Calculated properties

RPBE//r²SCAN+rVV10 run on SiO2 (amorphous, Si-CH3 coverage 4.1 nm⁻²), etch step (*O)2Si(CH3)2 + H2O(g) → (*O)2Si(CH3)(OH) + CH4(g) (H2O replacing CH3), central Si with r(Si–O) = 1.64, 1.65 Å and r(Si–C) = 1.84, 1.85 Å before reaction, scissile bond 1.85 Å, A_cell = 1.45 nm² (remark: r2SCAN+rVV10 missed its lab check on barriers; may include the release of crowding strain; one patch of a glass that a learned potential made; one site of one small amorphous model) finished: intrinsic activation barrier (referenced to the adsorbed reactants) = 2.30 eV